DD-r²SCANH predicts that In2MgGeN4 in I-4 has a theoretical smallest direct gap of 2.162 eV.
DSH gives ordered Cs0.5RbK0.5S in P-4m2 ([100] axis strained uniaxially by +3.6%) a theoretical smallest direct gap of 4.399 eV.
GLLB-SC gives Pb3BaS4 in Cmmm a theoretical smallest direct gap of 1.885 eV.
r²SCAN+rVV10 gives CdPb3SSe3 in Imm2 (+1% biaxial strain in (001), no Poisson relaxation) a theoretical smallest direct gap of 1.398 eV.